With r²SCAN, we obtain for orthorhombic InSb [Cmcm, No. 63] (+3% shear strain between [010] and [100]) an average distance from each atom to its closest neighbor of 2.966 Å, a shortest center-to-vertex distance in the Sb coordination polyhedron of 2.856 Å and a distance from antimony to the furthest atom in its first coordination sphere of 4.066 Å.
With PBEsol, we obtain for rhombohedral Cu$_{2}$Cr$_{3}$TaS$_{8}$ [R-3m, No. 166] (spins up-up-down) an average distance from each atom to its closest neighbor of 2.266 Å.
Calculations on trigonal As$_{3}$Al$_{5}$N$_{7}$P [P3m1, No. 156] (on the lattice of In3Al5N7P) with r²SCAN yield an average distance from each atom to its closest neighbor of 1.970 Å and a d$_{avg}$ (As site to first-shell neighbours) of 2.174 Å.
Calculations on monoclinic Ga$_{2}$Te$_{2}$ClBr [Cm, No. 8] (on the lattice of Al2Te2ClBr) with HSE06+D3 yield an average distance from each atom to its closest neighbor of 2.366 Å and a d$_{avg}$ (Ga site to first-shell neighbours) of 2.225 Å.
With PBEsol, we obtain for orthorhombic Mo$_{3}$SiC [Cmcm, No. 63] (on the lattice of Ta3SiC) an average distance from each atom to its closest neighbor of 2.232 Å and an average nearest-neighbor distance at the 2-coordinate Mo site of 2.159 Å.
With r²SCAN, we obtain for tetragonal CdPt$_{2}$Al [P4/mmm, No. 123] (on the lattice of MgPt2Al) an average distance from each atom to its closest neighbor of 2.637 Å and an average nearest-neighbor distance at the 12-coordinate Cd site of 2.889 Å.
Calculations on monoclinic PdTe$_{5}$ [C2/m, No. 12] (+2% biaxial strain in the (001) plane, other dimensions held) with r²SCAN yield an average distance from each atom to its closest neighbor of 2.816 Å, a shortest center-to-vertex distance in the Te coordination polyhedron of 2.705 Å and a distance from tellurium to the furthest atom in its first coordination sphere of 3.774 Å.
Calculations on tetragonal Rb$_{2}$MgBr$_{2}$Cl$_{2}$ [I4/mmm, No. 139] (on the lattice of Cs2MgBr2Cl2) with HSE06 yield an average distance from each atom to its closest neighbor of 2.882 Å and an average nearest-neighbor distance at the 9-coordinate Rb site of 3.629 Å.
With r²SCAN, we obtain for monoclinic Ni$_{2}$AgS$_{4}$ [P2/m, No. 10] (-2.4% biaxial strain in the (001) plane, other dimensions held) an average distance from each atom to its closest neighbor of 2.246 Å, a shortest center-to-vertex distance in the Ag coordination polyhedron of 2.431 Å and a distance from silver to the furthest atom in its first coordination sphere of 2.515 Å.
Calculations on orthorhombic Mo$_{4}$Cu$_{3}$ [Fmmm, No. 69] (on the lattice of Mo4Ag3) with r²SCAN yield an average distance from each atom to its closest neighbor of 2.660 Å and an average nearest-neighbor distance at the 14-coordinate Cu site of 2.944 Å.
With r²SCAN, we obtain for rhombohedral Pb$_{4}$STe$_{3}$ [R-3m, No. 166] (+3% biaxial strain in the (0001) plane, other dimensions held) an average distance from each atom to its closest neighbor of 3.248 Å, a shortest center-to-vertex distance in the Te coordination polyhedron of 3.308 Å and a distance from tellurium to the furthest atom in its first coordination sphere of 3.320 Å.
Calculations on CoPt3 [Pm-3m] (+1.5% uniaxial strain along [110], other dimensions held) with r²SCAN yield an average distance from each atom to its closest neighbor of 2.738 Å, a shortest center-to-vertex distance in the Co coordination polyhedron of 2.738 Å and a distance from cobalt to the furthest atom in its first coordination sphere of 2.779 Å.